Simulation summary

When one impact of a neutral 25 eV Xe atom on Cl-passivated 2×1 Si(100) surface with each dimer atom capped by a single Cl (θ = 0°, impact point 0.1 Å from the uppermost Si atom, impact parameter 0.75 Å to an Cl at +1.9 Å and 0.10 Å to an Si at 0 Å relative to the top, Ts = 0 K) is calculated with PBEsol on r2SCAN geometries (remark: not checked against measurements; one trajectory, not a mean), the total-energy difference, final state (relaxed slab, departed species at rest) minus initial state (undisturbed slab, free projectile) is 4.33 eV.

We ran r2SCAN meta-GGA on one impact of a neutral 50 eV Ar atom on α-cristobalite SiO2(101) slab bearing 4.9 fluorine atoms per square nanometer (0° incidence, line of flight 0.67 Å from F located 0.9 Å above the top and 1.21 Å from Si located 0.6 Å under the top, surface temperature 0 K) (remark: not checked against measurements; one trajectory, not a mean) and found that its total-energy difference, final state (relaxed slab, departed species at rest) minus initial state (undisturbed slab, free projectile) is 3.39 eV.

When one impact of a neutral 50 eV Ar atom on β-Si3N4(0001) with 6.0 NH2/nm² and 6.0 NH/nm² after substituting F for 4.0 NH2/nm² (normal incidence, impact line 1.43 Å from a F atom 0.2 Å below the top and 1.64 Å from a H atom 0.8 Å below the top, slab at 0 K) is calculated with r2SCAN+rVV10 on r2SCAN geometries (remark: not checked against measurements; a longer run might end differently; one trajectory, not a mean), the permanent energy change from the Ar impact (relaxed slab with the Ar and any ejected species at rest, vs. untouched slab and free projectile) is 10.33 eV.

When one impact of a neutral 25 eV He atom on fluorinated monoclinic HfO2(-111), with 18.3 F per nm² (incident along the normal, on a line that passes 1.14 Å from F 1.0 Å above the top and 1.30 Å from Hf 0.5 Å below the top, slab at 0 K) is calculated with PBEsol on r2SCAN geometries (remark: not checked against measurements; the slab is thin for this impact; one trajectory, not a mean), the permanent energy change from the He impact (relaxed slab with the He and any ejected species at rest, vs. untouched slab and free projectile) is 1.71 eV.

When one impact of a neutral 25 eV Xe atom on Mo(110) covered by a half-monolayer O adlayer in threefold hollows, (2×1) periodicity (normal incidence, aim point 0.1 Å from the highest-lying Mo, line–atom distances 1.77 Å (O, 1.1 Å above top) and 1.78 Å (O, 1.1 Å above top), 0 K slab) is calculated with r2SCAN meta-GGA (remark: not checked against measurements; one trajectory, not a mean), the total-energy difference, final state (relaxed slab, departed species at rest) minus initial state (undisturbed slab, free projectile) is 0.43 eV.

When one impact of a neutral 50 eV Ar atom on bare Cu(111) (incident along the normal, on a line that passes 1.39 Å from Cu at the top and 1.43 Å from Cu at the top, slab at 0 K) is calculated with RPBE on r2SCAN geometries (remark: not checked against measurements; a longer run might end differently; one trajectory, not a mean), the total-energy difference, final state (relaxed slab, departed species at rest) minus initial state (undisturbed slab, free projectile) is 1.38 eV.

We ran r2SCAN+rVV10 on r2SCAN geometries on one impact of a neutral 35 eV Ar atom on GaN(0001) with 0.75 ML Cl (three per four top-layer Ga atoms) (0° incidence, line of flight 1.42 Å from Cl located 1.8 Å above the top and 0.16 Å from Ga located 0.1 Å under the top, surface temperature 0 K) (remark: not checked against measurements; one trajectory, not a mean) and found that its total-energy difference, final state (relaxed slab, departed species at rest) minus initial state (undisturbed slab, free projectile) is 3.79 eV.